First-principles data

Compound, Space group, System, Method, Remark, Result
wurtzite gallium nitride, No. 186, "S_N, defects of charge +1 at 1 × 10²⁰ cm⁻³, no scattering by free electrons or holes", HSE06 (partly with r2SCAN force constants) + T-matrix and Boltzmann transport, the same calculation in r2SCAN missed its lab check on dopants that give free carriers, average defect scattering rate of 1 THz phonons from mass contrast alone 0.0028 ns⁻¹; average defect scattering rate of 1.5 THz phonons from mass contrast alone 0.014 ns⁻¹; average defect scattering rate of 2 THz phonons from mass contrast alone 0.046 ns⁻¹; average defect scattering rate of 3 THz phonons from mass contrast alone 0.25 ns⁻¹; average defect scattering rate of 4 THz phonons from mass contrast alone 1.0 ns⁻¹; average defect scattering rate of 6 THz phonons from mass contrast alone 1.3 ns⁻¹
"OH/H-terminated Si0.5Ge0.5(100) (OH on Si and H on Ge in each dimer, alternating sides of the row)", -, "etch step (*Ge)(*GeH)(*Si)Si(OH) + HCl(g) → (*Ge)(*GeH)SiCl(OH) + *SiH (HCl breaking the Si-Si back bond), silicon atom with starting bonds of 1.66 Å to oxygen, 2.36 Å to silicon and 2.40 and 2.47 Å to germanium, losing the 2.36 Å bond, 1.22 nm² simulation cell", r2SCAN+rVV10, not checked against measurements; one random arrangement of the alloy, initial-state adsorption energy E_ad (negative for binding) -0.49 eV; E(product) − E(separated reactants) -0.65 eV
"InGaZnO4 (amorphous, low density, 4.75 g/cm³)", -, "Ga atom (bonded to 4 O; 2.20 Å from the defect) at an O vacancy holding one H (charge +1; as H on metal; the missing O was bonded to 1 In, 1 Ga and 1 Zn; nearest metals Zn at 1.8 Å, Ga at 2.2 Å, In at 2.2 Å, Ga at 3.2 Å and Zn at 3.7 Å)", LAK on r2SCAN geometries, such values missed their lab check; a learned potential made the glass, ⁷¹Ga C_Q 22.4 MHz
gaseous MoCl4(OH)⁻, -, "triplet, anion of: tetrachloro(hydroxo)molybdenum", B2GP-PLYP-D3(BJ)//ωB97X-D3(BJ), "the singlet is spin-contaminated, so the true gap is probably about twice this", "singlet–triplet splitting ΔE_ST (singlet minus triplet, no ZPE) 0.38 eV"
amorphous Ga-Zn oxide (Ga:Zn = 1:1), -, "Zn atom (bonded to 4 O; to 5 O without the defect; 3.95 Å from the defect) at interstitial H (charge -1; as a hydroxyl; nearest metals Ga at 2.4 Å, Zn at 2.4 Å, Zn at 2.7 Å, Zn at 3.1 Å and Zn at 3.2 Å)", r²SCAN, "not checked against measurements; a learned potential made the glass; metals trap two of the electrons, and in HSE06 such forms are almost never as stable as charge +1; includes a lasting rearrangement of the glass; without the cell's charged background, about 0.2 eV higher per unit of positive charge; with the core hole its sign may differ", "ΔE_B(Zn 1s, initial state) with respect to the pristine-film Zn average -0.06 eV; defect-induced initial-state shift in the Zn 1s binding energy of the same atom -0.01 eV"
Au, Fm-3m, off-center S on Au's site, PBEsol + defect scattering theory, -, specific residual resistivity (dilute limit) 10.6 μΩ cm per at.%
"substitutional Si_Al in the a-Al2O3-based stack between TiN(001) electrodes, O excess 5.2 nm⁻²", -, "N = 8.6×10¹³ cm⁻², 2.2 Å from the electrode's outermost plane at interface 1, site with 1 N and 5 O bonds", GGA-PBEsol, one site in one model; not checked against measurements, formation energy at the electrode's Fermi level (against Si and fcc Al) 1.05 eV
α-alumina, -, "C_O, relaxed off-site C, interstitial–vacancy-like configuration, defect charge +4", HSE, -, on-site spring constant k_min of carbon in the most compliant direction 11.2 eV/Å²; C self-force constant in the principal direction of intermediate stiffness 44.0 eV/Å²; on-site force constant of C along the stiffest direction 47.4 eV/Å²
clean TiN(100), -, "reaction [C4H12NSi]* + Mo(NMe2)4 → NMe2* + [C4H12NSi]Mo(NMe2)3* (Mo(NMe2)4 = tetrakis(dimethylamido)molybdenum) at a full inhibitor layer of bis(dimethylamino)dimethylsilane (bound by SiMe2(NMe2)2 → SiC4H12N* + C2H6N*; 1.1 per nm²), less one molecule per cell,, A = 1.78 nm² per cell", optB88-vdW//r2SCAN+rVV10, "not checked against measurements; from a constrained structure, not a true saddle", "TS energy relative to separated reactants 3.00 eV; E_TS − E_IS, with the adsorbed state as initial state (IS) 5.91 eV"
bare Mo(110), -, "ordered monolayer of the alkyne C12H5F17 (R-C≡CH → RCC* + ½ H2, R = 1H,1H,2H,2H-perfluorodecyl), 3.58 molecules per nm², 1 per cell", rev-vdW-DF2, this kind of calculation missed its lab check; such tilts were far too large, chain tilt θ_t away from the perpendicular to the surface 24 °
gaseous HfCl4(OMe2), -, name: tetrachloro(dimethyl ether)hafnium, ωB97X-D3(BJ), -, shortest center-to-ligand Hf-Cl distance 2.334 Å; longest Hf–Cl distance from the central atom to a ligand 2.361 Å; Hf–O distance 2.343 Å; smallest Cl–Hf–Cl bond angle 96 °; ∠(Cl–Hf–Cl)_max 120 °; smallest angle subtended at hafnium by its chlorine and oxygen neighbours 80 °
"P42/nmc tetragonal Hf0.5Zr0.5O2, Y on 6.25% of cation sites, compensating O vacancies on 1.56% of O sites", -, "epitaxial constraint: polar phase (111), biaxial strain 0%, orientation of lowest energy for this phase, 1 SQS, Hf15Zr15Y2O63", GGA-PBEsol, the same calculation in r2SCAN+rVV10 missed its lab check, "mean static k value at fixed strain 45.0; clamped static out-of-plane κ for a fourfold axis about 55° to the film normal 43.1; lowest principal static dielectric constant at constant strain 21.8; ε_2^S (static, ε_1^S ≤ ε_2^S ≤ ε_3^S, principal values) 55.7; maximum principal static dielectric constant, strain-clamped 57.6"
intermediate in the aqueous cleavage of the Si-Br bond of SiH2(SiH3)-Br (a cluster model of silicon after a halogen's etch) by HF2⁻, -, "3 further explicit waters, etchant at 1 mol/L, associative path; at this point: adduct", B3LYP-D4/C-PCM, -, r(Si–Br_leaving) 2.973 Å; length of the new Si-F bond 1.701 Å; angle between the newly formed bond and the leaving-group bond 179 °
"SiC (polytype 3C, space group F-43m, dopant Sb, C-site dopant occupancy 6.25%, concentration 3.0×10²¹ cm⁻³)", -, "periodic dopants in charge state q = 0, undoped lattice parameters from r2SCAN, w/o SOC", r²SCAN, the same calculation in HSE06 missed its lab check, optical effective mass of the conduction electrons 0.403 m0; unscreened plasma frequency 3.22 eV
pristine Ru(0001), -, "reaction Si(nBu)(OH)3 → Si(nBu)(OH)2* + OH* (Si(nBu)(OH)3 = butyltrihydroxysilane), at a gas pressure of 10 Pa, in a 1.01 nm² simulation cell", transition-state theory on r2SCAN+rVV10, this method missed its lab check on sticking probabilities, log10 of the frequency factor for reaction of the adsorbed molecule in s⁻¹ at 250 °C 11.4; log10 of the rate constant from the adsorbed state in s⁻¹ at 250 °C 8.8
the reaction CH3C(N)NCH2O* → CH3C(N)NCHO* + H* on Cu(111), -, -, rev-vdW-DF2, this method missed its lab check, activation barrier relative to the adsorbed reactant 0.75 eV